We ran BEEF-vdW on tetragonal ScTi<sub>2</sub>InN [#123] and found that its calculated energy gap is 0.0 eV.